According to hybrid DFT (HSE06), the In_{Hf} defect in monoclinic hafnium(IV) oxide in P21/c, No. 14 (charge +1, spin 1, about C1 symmetry, nucleus: Hf with 7 O at 2.07 to 2.19 Å, 3.7 Å from the atom with the most spin) (remark: a lower, rearranged state exists; the isotropic part lacks core polarization) has a principal ¹⁷⁷Hf hyperfine value (smallest in size) of -10.5 MHz, a principal ¹⁷⁷Hf hyperfine value (middle in size) of -11.4 MHz and a principal ¹⁷⁷Hf hyperfine value (largest in size) of -11.8 MHz.